## Si3C2Ge (I-4m2), (100) surface plane, slab thickness = 8.2 Å
PBE results
density of states within about 0.2 eV of the Fermi energy: 0.181 states/eV per atom

## Ta3B2 (tantalum boride), (100) film, around 9 angstroms thick, outermost tantalum swapped out for vanadium
PBEsol results
density of states within about 0.2 eV of the Fermi energy: 0.644 states/eV per atom

## FeB-type TiSi (Pnma), (001) surface, 10.0 Å film
PBE+D2 results
density of states within about 0.2 eV of the Fermi energy: 0.868 states/eV per atom

## zirconium nitride (ZrN) (P63/mmc)
PBEsol results
density of states within about 0.2 eV of the Fermi energy: 0.370 states/eV per atom

## PtNiAl2 intermetallic (I4/mmm)
PBEsol results
density of states within about 0.2 eV of the Fermi energy: 0.413 states/eV per atom
G_VRH: 48.32 GPa
aggregate Young's modulus Y (VRH): 133.0 GPa
stiffness matrix element C11: 281.6 GPa
stiffness matrix element C12: 94.86 GPa
stiffness matrix element C13: 169.3 GPa

## CoB (Pnma), (001) surface, 7.7 Å film
LDA results
density of states within about 0.2 eV of the Fermi energy: 0.704 states/eV per atom

## LiFeP (P4/nmm), (100) surface, 9.1 Å film
rSCAN results
remark: doubtful
density of states within about 0.2 eV of the Fermi energy: 0.551 states/eV per atom

## TiMoGe2 (titanium molybdenum germanide) (P-6m2), (010) surface plane, slab thickness = 9.1 Å
PBE results
density of states within about 0.2 eV of the Fermi energy: 0.873 states/eV per atom

## LaY (R3m), (11-20) surface, 5.5 Å film
PBE results
density of states within about 0.2 eV of the Fermi energy: 2.121 states/eV per atom

## TiW (Cmmm)
r²SCAN results
density of states within about 0.2 eV of the Fermi energy: 1.318 states/eV per atom
average band velocity magnitude at E_F: 4.201 10⁵ m/s

## 4H-copper (P63/mmc), (10-10) surface plane, slab thickness = 6.7 Å
LDA results
remark: doubtful: the k-mesh, or the interpolation on it, may be too coarse
density of states within about 0.2 eV of the Fermi energy: 0.375 states/eV per atom

## Mn2AlSb (manganese aluminum antimonide), (100) film, about 10 Å thick, orientation given in the ordered crystal's axes, with arsenic in place of the outermost antimony
PBE results
density of states within about 0.2 eV of the Fermi energy: 0.654 states/eV per atom
spin polarisation of the electronic states near the Fermi level: -30.69 %
largest on-site spin moment: 3.287 μ_B

## TiP-type HfAs (P63/mmc), (11-20) surface plane, slab thickness = 7.5 Å
r²SCAN results
density of states within about 0.2 eV of the Fermi energy: 0.507 states/eV per atom

## W3Ge2Si4 (C2/m)
PBE results
remark: doubtful
density of states within about 0.2 eV of the Fermi energy: 0.117 states/eV per atom

## lutetium monotelluride (LuTe) (P63/mmc)
PBEsol results
density of states within about 0.2 eV of the Fermi energy: 0.788 states/eV per atom
average band velocity magnitude at E_F: 4.047 10⁵ m/s

## GdScSi2 (gadolinium scandium silicide) (Amm2), (010) surface plane, slab thickness = 12.5 Å
PBE results
density of states within about 0.2 eV of the Fermi energy: 0.834 states/eV per atom
spin polarisation of the electronic states near the Fermi level: -16.20 %
largest on-site spin moment: 7.029 μ_B

## MoPt2 intermetallic, (001) film, around 12 angstroms thick, outermost platinum swapped out for nickel
PBE results
density of states within about 0.2 eV of the Fermi energy: 1.035 states/eV per atom

## titanium hydride (TiH2), (101) film, ~8 Å thick
LDA results
density of states within about 0.2 eV of the Fermi energy: 0.581 states/eV per atom

## CoNiAl2 intermetallic (P4/mmm)
PW91 results
density of states within about 0.2 eV of the Fermi energy: 0.476 states/eV per atom
average band velocity magnitude at E_F: 4.750 10⁵ m/s
spin polarisation of the electronic states near the Fermi level: 19.46 %
largest on-site spin moment: 0.496 μ_B

## PdNiSi2 (palladium nickel silicide) (Pmn21), (010) surface plane, slab thickness = 21.5 Å
optB86b-vdW results
density of states within about 0.2 eV of the Fermi energy: 0.347 states/eV per atom

## CeLaTe6 (cerium lanthanum telluride) (Amm2)
PBE+D3(BJ) results
remark: doubtful
density of states within about 0.2 eV of the Fermi energy: 0.626 states/eV per atom
spin polarisation of the electronic states near the Fermi level: 59.39 %

## 4H-Ag (P63/mmc), (0001) surface, 4.7 Å film
PBE+D2 results
remark: doubtful
density of states within about 0.2 eV of the Fermi energy: 0.297 states/eV per atom

## orthorhombic platinum silicide (Pnma), (001) surface plane, slab thickness = 11.8 Å
PBEsol results
density of states within about 0.2 eV of the Fermi energy: 0.284 states/eV per atom

## gadolinium dodecaboride (GdB12) (Fm-3m), (001) surface plane, slab thickness = 11.2 Å
PBEsol results
density of states within about 0.2 eV of the Fermi energy: 0.189 states/eV per atom
spin polarisation of the electronic states near the Fermi level: -10.21 %
largest on-site spin moment: 6.755 μ_B